{"compound": "ligand dissociation step on Ru(0001) (BH2OC(CF3)(CHC(CF3)(O))* → hfac* + BH2*)", "system": "hfac: hexafluoroacetylacetonate", "method": "r2SCAN+rVV10//rev-vdW-DF2", "remark": "not checked against measurements", "ΔE_rxn (species adsorbed separately) [eV]": 0.26}
{"compound": "reaction Mo(CH3C(CH2)(CH3)N)((CH3)3CN)(N(CH3)2)2* → Mo((CH3)3CN)(N(CH3)2)2* + CH3C(CH2)(CH3)N* on Mo(110)", "method": "r2SCAN+rVV10//rev-vdW-DF2", "remark": "this method puts whole depositions too far uphill", "ΔE_rxn (species adsorbed separately) [eV]": -1.62}